First-principles data

DFT (PBEsol) predicts that ScIn2Al (I-4m2) has a θD^el of 334.5 K.